A hydroxyl's H at interstitial H (charge +1) in amorphous In-Zn oxide (In:Zn = 1:3) was studied in r²SCAN (remark: such values missed their lab check, which had only other elements; a learned potential made the glass; some sites include a lasting rearrangement of the glass), where its unsigned quadrupolar coupling C_Q of the ²H nucleus, average of 31 sites equals 0.217 MHz, its min abs(C_Q) for ²H over 31 sites equals 0.078 MHz, its highest absolute value of C_Q(²H) across 31 sites equals 0.296 MHz, its 1σ scatter of absolute ²H C_Q values over 31 sites equals 0.056 MHz, its ²H C_Q magnitude (mean of the 6 sites on O bonded to 2 In and 1 Zn) equals 0.192 MHz and its ²H C_Q magnitude (mean of the 4 sites on O bonded to 1 In and 1 Zn) equals 0.196 MHz. H at an interstitial site in amorphous In-Hf oxide (In:Hf = 5:1 at. ratio) (charge -1, with H bonded to In at 1.88 Å, In at 1.97 Å, Hf at 2.22 Å, and 2.46 Å from the nearest O) was studied in r²SCAN (remark: a learned potential made the glass; this method's wavenumbers just missed their lab check), where its frequency of the highest harmonic H mode equals 1519 cm⁻¹ and its net atomic charge of H from Bader analysis equals -0.52 e. Within r2SCAN+rVV10, the reaction OH* + EtOH → OEt* + H2O (surface group's replacement) on hydroxylated wz-ZnO(0001) with 5.6 bridging OH per nm² (1.08 nm² cell) (remark: not checked against measurements; a more strongly bound state lies off this path; the polar slab has an unscreened field) is found to have an adsorption energy before reaction (negative if bound) of -1.07 eV. Within HSE, a Rh-for-Sn substitution in cassiterite (SnO<sub>2</sub>) (net spin 1 μB at charge 0 and 0 μB at charge -1) (remark: such values missed their lab check) is found to have a reorganisation energy λ for q = 0, starting at the q = -1 equilibrium geometry of 0.68 eV, a Huang–Rhys factor on the q = 0 potential energy surface, starting from the q = -1 structure of 10, an effective mode energy in charge state 0, one-dimensional 0/-1 configuration coordinate of 59 meV, a reorganisation energy λ for q = -1, starting at the q = 0 equilibrium geometry of 0.70 eV, a Huang–Rhys factor on the q = -1 potential energy surface, starting from the q = 0 structure of 11 and an effective mode energy in charge state -1, one-dimensional 0/-1 configuration coordinate of 60 meV. Within PW6B95-D3(BJ)//ωB97X-D3(BJ), the gas-phase reaction Mo(cyclo[CH2CHCHCHCHCHCH])(CO)2 + Si(NH2)(OSiH3)3 → MoH(NHSi(OSiH3)3)(cyclo[CH2CHCHCHCHCHCH])(CO)2 (second reactant: a molecular model of an amino group on oxide; surface modeled: silicon oxynitride) (remark: not checked against measurements) is found to have an enthalpy of the singlet transition state relative to the separated reactants at 298 K of 8.3 kJ mol⁻¹. Ti at the Σ5 (310)[001] symmetric tilt grain boundary in bcc W (substituting for W, 3.15 solute atoms per nm²) was studied in r2SCAN + Landauer transport (remark: this method missed its lab check on pure metals' clean boundaries; the solute hardly binds there; the solute's site lies off the boundary plane; may not be converged), where its RA_doped − RA_clean equals 0.14 fΩ m², its RA product equals 1.27 fΩ m², its average electron reflection coefficient equals 52.5 % and its area-normalised Landauer conductance, G/A equals 0.4132 ×10¹⁵ S/m². the aqueous cleavage of the Si-N bond of Si(CH3)(NH2)2-NHSiH3 (a cluster model of SiCN) by OH⁻ with N(CH3)4⁺ (3 further explicit waters, etchant at 1 mol/L, its parts already together, associative path) was studied in ωB97M-V/SMD//B3LYP-D4 (remark: this method missed its lab check; ωB97M-V's Si-N barriers are far below those from measured etch rates), where its maximum Gibbs energy rise from the reactants or any minimum to a later transition state at 25 °C equals 71.3 kJ mol⁻¹ and its log10 of the reaction rate per bond in 1/s from the Eyring equation at 25 °C with the preassociated etchant complex at 1 M equals 0.3. Within HISS + one-dimensional multiphonon theory with HSE06 coupling, a C monovacancy in 3C-SiC (space group F-43m) (net spin 1 μB at charge +1 and 0 μB at charge 0) (remark: a lower electronic state was found; such values missed their lab check badly, and real capture can be far faster) is found to have a hole-capture cross section of the 0 charge state at 300 K, direct multiphonon process of 1.8e-20 cm². Si on the Hf site next to a Ti-for-Hf substitution in zircon-type HfSiO<sub>4</sub> (charge -1, spin 1/2, about Cs symmetry, nucleus: Ti with 7 O at 1.97 to 2.21 Å, part of the defect and with the most spin) was studied in PBEsol on HSE06 geometries (remark: transition-metal guests' couplings missed their lab check; the orbital term is left out, and may be large), where its ⁴⁷Ti anisotropic hyperfine coupling b (A∥ = a + 2b) equals 15.4 MHz. Within r²SCAN, polar orthorhombic ZrO<sub>2</sub> (space group 29) with cation-site Lu at 6.25% and compensating O vacancies on 1.56% of the O sublattice (clamped to the polar phase's (001) plane at +2% biaxial strain, in its own lowest orientation, one quasi-random Zr30Lu2O63 cell) (remark: not checked against measurements) is found to have a ΔE vs. polar Pca21 film of -13.9 meV per formula unit. Within harmonic transition-state theory on rev-vdW-DF2, the reaction SiH2Cl2* → SiH2Cl* + Cl* on Si-terminated MnP-type RhSi(011) (axes b < a < c) precovered with 8.8 Cl per nm² (1.58 nm² cell) (remark: this method missed its lab check on clean surfaces' barriers) is found to have a log10 k<sub>fwd</sub> (s⁻¹) at 200 °C of -5.9, a log10 k<sub>fwd</sub> (s⁻¹) at 300 °C of -2.8, a log10 k<sub>fwd</sub> (s⁻¹) at 400 °C of -0.7 and a log10 of the reactive sticking coefficient at 300 °C, neglecting site blocking by the layer of -16.4. An H atom (of a hydroxyl; nearest O at 0.983 and 1.71 Å; its O has Ga at 1.93 Å (which has 5 O), Zn at 2.02 Å (5 O), Zn at 2.14 Å (4 O)) at interstitial H (charge +1; as a hydroxyl; nearest metals Zn at 2.3 Å, Ga at 2.6 Å, Ga at 2.6 Å, Zn at 2.6 Å and Zn at 2.7 Å) in amorphous Ga-Zn oxide (Ga:Zn = 1:1) was studied in HSE06 on r2SCAN geometries (remark: such values missed their lab check, which had only other elements; a learned potential made the glass), where its nuclear quadrupole coupling constant C_Q of ²H equals 0.228 MHz and its quadrupolar asymmetry parameter η<sub>Q</sub> equals 0.06. a perovskite superlattice with BaTiO<sub>3</sub> and BaZrO<sub>3</sub> layered parallel to the (001) plane (1 and 1 cation planes in turn, stress-free, space group Amm2, pseudocubic axes a ≤ b, single domain at 0 K and fixed strain) was studied in GGA-PBEsol (remark: the same calculation in r2SCAN+rVV10 missed its lab check; the cell is polar, so this may be a frozen ferroelectric's response; its symmetry isn't settled), where its mean static dielectric constant ε<sub>0</sub> equals 44.2, its static ε<sub>r</sub> normal to the layers equals 63.0, its a-axis static dielectric constant equals 34.9, its static dielectric constant along b equals 34.9 and its static relative permittivity along the c axis equals 63.0. A Sr-for-La substitution next to an O monovacancy in A-La<sub>2</sub>O<sub>3</sub> (in its lowest form at each charge) was studied in r²SCAN (remark: not checked against measurements), where its lowest principal elastic dipole moment at charge +1 and E<sub>F</sub> = E<sub>v</sub> (positive sign: defect expands the lattice) equals 0.0 eV, its middle eigenvalue of the elastic dipole tensor, charge state +1, E<sub>F</sub> at the valence band maximum (positive for lattice expansion) equals 0.0 eV and its maximum eigenvalue of the elastic dipole tensor P<sub>ij</sub> for q = +1 and E<sub>F</sub> = E<sub>VBM</sub> (positive = expansive) equals 1.4 eV. Within r²SCAN, RhAl intermetallic (space group Pm-3m) (in tension along [111], other stresses relaxed) is found to have a lateral strain ε<sub>lat</sub> normal to the plane containing the load axis and [1-10] at 15% longitudinal tensile strain of -3.6 %. The band of the bend of CH bonded to two C and two Ru (mixed with the bend of CH bonded to two C and Ru; skeletal bend at CH bonded to two C and two Ru; the lower in wavenumber of 2 such; one mode per cell) at the reacting site before the step C5H5* → C5H4* + H* (earlier: Cp is adsorbed alone) on bare (0001)-oriented Ru (1.0 nm² cell) was studied in r2SCAN+rVV10 (remark: such values missed their lab check in r2SCAN+rVV10), where its harmonic frequency equals 791 cm⁻¹. Within HSE, a Ca-for-Al substitution next to a Ge-for-Al substitution in wurtzite AlN (space group P6<sub>3</sub>mc) (in its lowest form at each charge) (remark: not checked against measurements) is found to have a change in defect formation energy at -1.5% volumetric strain under hydrostatic deformation, charge state +1, Fermi level at the VBM of 251 meV, a change in defect formation energy at +1.5% volumetric strain under hydrostatic deformation, charge state +1, Fermi level at the VBM of -245 meV, a strain-induced shift in formation energy under -2% in-plane biaxial strain on (001), q = +1, E<sub>F</sub> = E<sub>VBM</sub> of 353 meV, a strain-induced shift in formation energy under +2% in-plane biaxial strain on (001), q = +1, E<sub>F</sub> = E<sub>VBM</sub> of -371 meV, a formation energy at -1% strain under [100] uniaxial stress relative to the unstrained crystal, charge state +1, energetically most favourable orientation, Fermi level at the valence band maximum of 51 meV and a formation energy at +1% strain under [100] uniaxial stress relative to the unstrained crystal, charge state +1, energetically most favourable orientation, Fermi level at the valence band maximum of -77 meV. Within GGA-PBEsol, wurtzite-type ZnO containing In at 8.33% of cation sites and charge-balancing cation vacancies at 4.17% of cation sites (stress-free, one quasi-random Zn42In4O48 cell, lowest unconstrained path found for polarization reversal in 48 formula units) (remark: not checked against measurements) is found to have a switching barrier E<sub>b</sub> of 40.3 meV per formula unit. Within DD-PBE0 on r2SCAN geometries, an additional rhodium atom in the amorphous MgSiO<sub>3</sub> matrix (charge 0, mean over cells' lowest sites) (remark: not checked against measurements; a learned potential made the glass; the glass settled further in some cells) is found to have a solution energy referenced to the isolated Rh atom of -1.36 eV. Within LC-ωPBE-D3(BJ)/SMD//B3LYP-D4, the aqueous reaction NH2OH + SiH2(OH)(GeH3) → SiH2(OH)(ONH2) + GeH4 (undissociated molecules at 1 mol/L in pure water, no explicit solvent) (remark: checked against only a few measurements) is found to have a free energy of reaction ΔG<sub>r</sub> (T = 25 °C) of -80.5 kJ mol⁻¹. Within harmonic transition-state theory on RPBE//rev-vdW-DF2, the reaction AlH(CH3)2* → AlH(CH3)* + CH3* on Al-terminated Al3Ta(110) precovered with 8.6 CH3O per nm² (1.4 nm² cell) (remark: the layer has a lower arrangement that the search missed; the surface itself rearranges; the layer rearranges into a higher form than its reference, and a lower one may exist; only an estimate, as no saddle converged) is found to have a log10 of the reactive sticking coefficient at 300 °C, neglecting site blocking by the layer of -28.4. Cl in-diffusion at Al/Ru-terminated RuAl(110) (1.3 Cl atoms/nm², from its most stable site on the surface to that 2.15 to 4.3 Å deep) was studied in BEEF-vdW + harmonic transition-state theory on rescaled rev-vdW-DF2 geometries and vibrations (remark: not checked against measurements; the saddle leads to a state with a displaced host atom), where its log₁₀(k/s⁻¹) at 200 °C equals -61.3, its log₁₀(k/s⁻¹) at 300 °C equals -48.5 and its log₁₀(k/s⁻¹) at 400 °C equals -39.5. An O atom (bonded to 2 In and 1 Ga at 1.88 to 2.16 Å) in indium gallium oxide (amorphous, 1 In per 2 Ga) (defect-free, quenched sample 5) was studied in r2SCAN with semicore states (remark: such values missed their lab check; a learned potential made the glass), where its ¹⁷O quadrupole coupling constant (C_Q) equals 4.25 MHz. Within r2SCAN+rVV10, rearranged bare C54-TiSi<sub>2</sub>(001) carrying 23.0 adsorbed O per nm² (1.57 nm² cell) (remark: a rebuilt layer, which a real surface needn't reach; from a provisional projection) is found to have a bond-averaged ICOHP before surface treatment for the retained back bonds to titanium of a raised surface silicon atom binding 4 added O of -1.65 eV and a mean ICOHP per surviving Si–Ti back bond on the modified surface (lifted surface Si bonded to 4 of the added O atoms) of -0.47 eV.